Formula & Case & Theory & Remark & Binding energy of occupied level 14, counted from the highest, with levels of like energy grouped [eV] & Binding energy of occupied level 15, counted from the highest, with levels of like energy grouped [eV] & Binding energy of occupied level 16, counted from the highest, with levels of like energy grouped [eV] & Binding energy of occupied level 17, counted from the highest, with levels of like energy grouped [eV] & Binding energy of occupied level 18, counted from the highest, with levels of like energy grouped [eV] \\
\hline
gaseous GeCl4(PMe3) & name: tetrachloro(trimethylphosphine)germanium & G0W0@ωB97X-D3(BJ)//ωB97X-D3(BJ) & not checked against measurements & 23.6 & 23.8 & 24.5 & 25.3 & 25.8 \\